DFT results

SrAgTe2S4 in I-42m by r²SCAN => average volume of silver atoms by Bader partitioning 19.9 Å³, average volume of strontium atoms by Bader partitioning 19.4 Å³, average volume of tellurium atoms by Bader partitioning 26.3 Å³, average volume of sulfur atoms by Bader partitioning 25.7 Å³
LiPbPO4 in Pna21 by r²SCAN => B/G ratio 1.64, longitudinal elastic wave velocity (v_l) 4.04 km s⁻¹, v_t 2.35 km s⁻¹, mean acoustic wave velocity 2.60 km s⁻¹, Debye temperature T_D 328 K, amorphous limit of the lattice thermal conductivity 0.87 W/(m K)
Rb2U2S5 in Cmce by r²SCAN+rVV10 => electron effective mass m* 10.00 m₀
SrSb5 in C2/m by r²SCAN+rVV10 => reflection dip wavelength λ_dip 690 nm, reflectance at the dip minimum 68 %
LaYNi2B2N2 in P4mm by r²SCAN => La 5d contribution to N(E_F) in states per eV per La atom 0.44, La 4f contribution to N(E_F) in states per eV per La atom 0.081, Y 4d contribution to N(E_F) in states per eV per Y atom 0.46, Ni 3d contribution to N(E_F) in states per eV per Ni atom 0.57, B 2p contribution to N(E_F) in states per eV per B atom 0.29, N 2p contribution to N(E_F) in states per eV per N atom 0.13
KBe2AsH2 in Cmcm by r²SCAN => magnitude of the Be quadrupole coupling constant 0.250 MHz, highest zero-field quadrupole resonance frequency of the Be nuclei 0.127 MHz, V_zz(As) 2.46 ×10²¹ V/m², quadrupole asymmetry parameter for arsenic 0.69, magnitude of the As quadrupole coupling constant 18.5 MHz, highest zero-field quadrupole resonance frequency of the As nuclei 9.97 MHz
zirconium dibromide (ZrBr2) in P-1 by r²SCAN+rVV10 => hole effective mass at 10° from the c axis 3.7 m₀, hole effective mass at 7° from the b axis 4.5 m₀, hole effective mass along a* 40 m₀
Hf5Ge3 in P63/mcm by r²SCAN => V_zz(Ge) 6.89 ×10²¹ V/m², quadrupole asymmetry parameter for germanium 0.65, magnitude of the Ge quadrupole coupling constant 32.7 MHz, highest zero-field quadrupole resonance frequency of the Ge nuclei 5.25 MHz
HfCuBi in Pmma by r²SCAN+rVV10 => plasma frequency ω_p 3.76 eV, v_F,rms 4.92 ×10⁵ m/s, λ × ρ_0 20.6 ×10⁻¹⁶ Ω m², plasma frequency along the direction where it is lowest 1.05 eV, largest intraband plasma frequency 5.95 eV, electrical resistivity times electron mean free path (ρ·λ) for transport along the best axis 9.02 ×10⁻¹⁶ Ω m²
La4Rh3Ge in Pmm2 by r²SCAN => bulk modulus B_0 75 GPa
ordered Cs0.75K0.25Te in Immm by r²SCAN+rVV10 shifted to the HSE06 gap => zero-frequency electronic refractive index 2.01, optical dielectric constant 4.06, index of refraction at 589 nm 2.14, birefringence in the long-wavelength limit 0.406, Δn(589 nm) 0.591, photon energy at which the direct absorption coefficient reaches 1 μm⁻¹ 2.42 eV
RbHgPd2F8 in P-1 by r²SCAN => average volume of rubidium atoms by Bader partitioning 25.7 Å³, average volume of mercury atoms by Bader partitioning 18.1 Å³, average volume of palladium atoms by Bader partitioning 16.8 Å³, average volume of fluorine atoms by Bader partitioning 14.5 Å³
Ag3HfTe4 in P-43m by r²SCAN+rVV10 => plasma frequency ω_p 2.18 eV, v_F,rms 2.40 ×10⁵ m/s, λ × ρ_0 26.4 ×10⁻¹⁶ Ω m²
La2ScTiS6 in P21/c by r²SCAN => average net Bader charge per La atom 1.96 e, average net Bader charge per Sc atom 1.86 e, average net Bader charge per Ti atom 1.73 e, average net Bader charge per S atom -1.25 e
HfGeS3 in Pnma by r²SCAN+rVV10 => electron effective mass m_n* (density of states) 1.6 m₀, effective density of states in the conduction band at 300 K 5.3e+19 per cm³, splitting between the lowest and second-lowest conduction bands 0.00 eV, effective mass (holes) 1.1 m₀, DOS effective mass m*_DOS (holes) 1.8 m₀, effective density of states at the valence band edge at 300 K 6.3e+19 per cm³
Co2Rh3Pt4 in C2/m by r²SCAN => elastic tensor component C44 147 GPa, elastic tensor component C55 98.2 GPa, elastic tensor component C66 135 GPa, elastic tensor component C15 36.0 GPa, elastic tensor component C25 19.4 GPa, elastic tensor component C35 -29.0 GPa